Calculated properties

DFT (r2SCAN) predicts that Hf₂Zn₃In (space group Fmmm) has a density of states within about 0.4 eV of the Fermi energy of 0.435 states/eV per atom.

DFT (r2SCAN) predicts that a neutral V vacancy (site 1 of 5) in V12Al3Sn (space group Pmmm) (32-atom cell) has a density of states within about 0.4 eV of the Fermi energy of 1.161 states/eV per atom.

r2SCAN+SOC gives a neutral Mo vacancy (next to 8 Nb) in Nb4Mo5 (space group P-3m1) (36-atom cell) a density of states within about 0.4 eV of the Fermi energy of 0.602 states/eV per atom.

HISS predicts that Ag substituting for Au (next to 2 Si) in Ba2Au3Si (space group Pmm2) (1 in 12) has a density of states within about 0.4 eV of the Fermi energy of 0.437 states/eV per atom.

hybrid DFT (HSE06) predicts that V_Ga[0] in BaAu₃Ga₂ (space group P6/mmm) (supercell of 36 atoms) has a density of states within about 0.4 eV of the Fermi energy of 0.396 states/eV per atom.

DFT (PBEsol) gives Ni2B (space group Pnma) a density of states within about 0.4 eV of the Fermi energy of 0.595 states/eV per atom, a GH of 91.91 GPa, a Young's modulus E in the Hill approximation of 248.3 GPa, a Voigt-Reuss-Hill Poisson ratio ν_VRH of 0.351, a longitudinal acoustic velocity (polycrystalline average) of 6.966 km/s and a polycrystalline transverse sound velocity of 3.339 km/s.

DFT (PBEsol) predicts that Pt substituting for Cu (site 2 of 3) in Co3Ag2Cu3 (space group P3m1) (8.33% Pt) has a density of states within about 0.4 eV of the Fermi energy of 0.741 states/eV per atom, a spin polarization P close to the Fermi level of -50.83 %, a total magnetization of the cell of 19.19 Bohr magnetons and a largest atomic spin magnetic moment of 1.661 Bohr magnetons.

r2SCAN+rVV10 predicts that S_Cl in La₃Ga₄Cl (space group I4/mcm) (1 out of 4) has a density of states within about 0.4 eV of the Fermi energy of 0.327 states/eV per atom.

N12 predicts that V_O[0] (next to 1 Mn, 3 Na and 2 Sn) in Na₂MnSnO₄ (space group P2/m) (supercell of 32 atoms) has a density of states within about 0.4 eV of the Fermi energy of 0.192 states/eV per atom, a spin polarization P close to the Fermi level of 65.42 %, a total magnetization of the cell of 18.02 Bohr magnetons and a largest atomic spin magnetic moment of 4.285 Bohr magnetons.

r2SCAN+SOC gives In_Zn in Nb₃Ir₄Zn (space group P4/mmm) (1 out of 4) a density of states within about 0.4 eV of the Fermi energy of 0.765 states/eV per atom.

DFT (PBEsol) predicts that P_Si (next to 1 Si and 3 Sn) in Si₂GeSn (space group R-3m) (1 out of 16) has a density of states within about 0.4 eV of the Fermi energy of 0.184 states/eV per atom.

DFT (LDA) predicts that YRu₂CP (space group Cmcm) has a density of states within about 0.4 eV of the Fermi energy of 0.374 states/eV per atom.